Q: What does optB88-vdW//rev-vdW-DF2 give for Al(CH3)Br* dissociation into AlBr* and CH3* on Mo(111) (remark: this method puts whole depositions too far uphill)?
A: The energy of reaction with all species adsorbed separately is -0.05 eV.

Task: estimate the rev-vdW-DF2 result for the reaction Ru(acac)(CO)* → Ru(acac)* + CO* on Ru(10-11) (acac: acetylacetonate) (remark: this method puts whole depositions too far uphill; close to its periodic image, so may depend on the cell's size).
Answer: energy of reaction with all species adsorbed separately 0.08 eV